Calculations on a C atom (in CH3; bonded to 3 H, and to Si of the surface) of reacted AlMe3 (split into C2H6Al (on O) and CH3 (on Si)) on dried amorphous SiO2, with strained, exposed Si and 1.4 free OH per nm² (coverage 0.69 per nm²) with r2SCAN ΔSCF on r2SCAN+rVV10 geometries (remark: its lab check passed, but had no case like this; one small patch, and a learned potential made the glass; the surface is metastable, as it has a lower form; other products may be lower) yield a core-level C 1s binding energy (from the vacuum level of the adsorbate-free surface, calibrated to one measured line) of 290.44 eV.